Computed values

- HfRhPdAg (Pmmm): hybrid DFT (HSE06) lowest zone-centre optic mode frequency (negative when imaginary) 99.22 cm⁻¹